DFT results

When Ga2AlCrS6 (space group C2/c) is calculated with r2SCAN, the √⟨u²⟩ per Cartesian component for Ga at 298 K is 0.084 Å, the √⟨u²⟩ per Cartesian component for Al at 298 K is 0.087 Å, the √⟨u²⟩ per Cartesian component for Cr at 298 K is 0.073 Å and the √⟨u²⟩ per Cartesian component for S at 298 K is 0.090 Å.

We ran r2SCAN on Zn2SiO4 (space group R-3) and found that its √⟨u²⟩ per Cartesian component for Zn at 298 K is 0.087 Å, its √⟨u²⟩ per Cartesian component for Si at 298 K is 0.074 Å and its √⟨u²⟩ per Cartesian component for O at 298 K is 0.095 Å.

We ran r2SCAN+rVV10 on InGeSe (space group R-3m) and found that its √⟨u²⟩ per Cartesian component for In at 298 K is 0.115 Å, its √⟨u²⟩ per Cartesian component for Ge at 298 K is 0.103 Å and its √⟨u²⟩ per Cartesian component for Se at 298 K is 0.112 Å.

We ran r2SCAN on CaMgF4 (space group C2/c) and found that its √⟨u²⟩ per Cartesian component for Ca at 298 K is 0.081 Å, its √⟨u²⟩ per Cartesian component for Mg at 298 K is 0.083 Å and its √⟨u²⟩ per Cartesian component for F at 298 K is 0.099 Å.

We ran r2SCAN on LiCaAlF6 (space group P-31c) and found that its √⟨u²⟩ per Cartesian component for Li at 298 K is 0.117 Å, its √⟨u²⟩ per Cartesian component for Ca at 298 K is 0.087 Å, its √⟨u²⟩ per Cartesian component for Al at 298 K is 0.080 Å and its √⟨u²⟩ per Cartesian component for F at 298 K is 0.107 Å.

We ran r2SCAN+U on Zn2FeSbO6 (space group R3) and found that its √⟨u²⟩ per Cartesian component for Zn at 298 K is 0.082 Å, its √⟨u²⟩ per Cartesian component for Fe at 298 K is 0.065 Å, its √⟨u²⟩ per Cartesian component for Sb at 298 K is 0.054 Å and its √⟨u²⟩ per Cartesian component for O at 298 K is 0.075 Å.

When Ba3Sr2Si2N6 (space group C2/c) is calculated with r2SCAN, the √⟨u²⟩ per Cartesian component for Ba at 298 K is 0.099 Å, the √⟨u²⟩ per Cartesian component for Sr at 298 K is 0.090 Å, the √⟨u²⟩ per Cartesian component for Si at 298 K is 0.073 Å and the √⟨u²⟩ per Cartesian component for N at 298 K is 0.095 Å.

When CaCu3Fe2Sb2O12 (space group Pn-3) is calculated with r2SCAN+U, the √⟨u²⟩ per Cartesian component for Ca at 298 K is 0.090 Å, the √⟨u²⟩ per Cartesian component for Cu at 298 K is 0.067 Å, the √⟨u²⟩ per Cartesian component for Fe at 298 K is 0.061 Å, the √⟨u²⟩ per Cartesian component for Sb at 298 K is 0.050 Å and the √⟨u²⟩ per Cartesian component for O at 298 K is 0.074 Å.

We ran r2SCAN+rVV10 on ordered Ba0.25Ca0.75Se (space group P4/mmm) and found that its √⟨u²⟩ per Cartesian component for Ba at 298 K is 0.093 Å, its √⟨u²⟩ per Cartesian component for Ca at 298 K is 0.108 Å and its √⟨u²⟩ per Cartesian component for Se at 298 K is 0.104 Å.

We ran r2SCAN on MgInCr4Se8 (space group F-43m) and found that its √⟨u²⟩ per Cartesian component for Mg at 298 K is 0.105 Å, its √⟨u²⟩ per Cartesian component for In at 298 K is 0.099 Å, its √⟨u²⟩ per Cartesian component for Cr at 298 K is 0.091 Å and its √⟨u²⟩ per Cartesian component for Se at 298 K is 0.095 Å.

We ran r2SCAN on Li6Sr3Ta2O11 (space group Pmma) and found that its √⟨u²⟩ per Cartesian component for Li at 298 K is 0.113 Å, its √⟨u²⟩ per Cartesian component for Sr at 298 K is 0.076 Å, its √⟨u²⟩ per Cartesian component for Ta at 298 K is 0.061 Å and its √⟨u²⟩ per Cartesian component for O at 298 K is 0.085 Å.

When MgGa2Te4 (space group R-3m) is calculated with r2SCAN+rVV10, the √⟨u²⟩ per Cartesian component for Mg at 298 K is 0.162 Å, the √⟨u²⟩ per Cartesian component for Ga at 298 K is 0.127 Å and the √⟨u²⟩ per Cartesian component for Te at 298 K is 0.131 Å.

We ran r2SCAN on Ti2Ni2GaSb (space group I-42d) and found that its √⟨u²⟩ per Cartesian component for Ti at 298 K is 0.066 Å, its √⟨u²⟩ per Cartesian component for Ni at 298 K is 0.065 Å, its √⟨u²⟩ per Cartesian component for Ga at 298 K is 0.070 Å and its √⟨u²⟩ per Cartesian component for Sb at 298 K is 0.062 Å.

We ran r2SCAN on Sr2ZrO4 (space group Pbam) and found that its √⟨u²⟩ per Cartesian component for Sr at 298 K is 0.076 Å, its √⟨u²⟩ per Cartesian component for Zr at 298 K is 0.067 Å and its √⟨u²⟩ per Cartesian component for O at 298 K is 0.079 Å.

When MgCd2O3 (space group Cmc2_1) is calculated with r2SCAN, the √⟨u²⟩ per Cartesian component for Mg at 298 K is 0.092 Å, the √⟨u²⟩ per Cartesian component for Cd at 298 K is 0.107 Å and the √⟨u²⟩ per Cartesian component for O at 298 K is 0.102 Å.

We ran r2SCAN on cubic perovskite RbCaH3 and found that its √⟨u²⟩ per Cartesian component for Rb at 298 K is 0.151 Å, its √⟨u²⟩ per Cartesian component for Ca at 298 K is 0.104 Å and its √⟨u²⟩ per Cartesian component for H at 298 K is 0.211 Å.